Simulation summary

According to ωB97M-V//ωB97X-D3(BJ), gaseous Ni(C2H4)(CO)2 (name: dicarbonyl(ethylene)nickel) has a Ni 3d share of the orbital emptied by vertical ionization of 90 %, a Ni 4s share of the orbital emptied by vertical ionization of 7 % and a root-mean-square radius of the orbital emptied by vertical ionization of 0.8 Å.
At the ωB97M-V//ωB97X-D3(BJ) level, gaseous Ni(CO)3(PF3) (name: tricarbonyl(trifluorophosphine)nickel) shows a Ni 3d share of the orbital emptied by vertical ionization of 68 %, a C 2p share of the orbital emptied by vertical ionization of 10 %, a O 2p share of the orbital emptied by vertical ionization of 7 %, a P 3s share of the orbital emptied by vertical ionization of 5 % and a root-mean-square radius of the orbital emptied by vertical ionization of 1.4 Å.